According to WC, a slab model of the (11$\bar{2}$0) surface of W$_2$Al (about 13 Å thick ({110} on the underlying cubic axes), with Pt for the outermost Al) has a work function of 5.19 eV.
At the r2SCAN level, the VWCr$_2$ (110) surface in Fm$\bar{3}$m (8.3 Å film) shows a work function of 4.86 eV.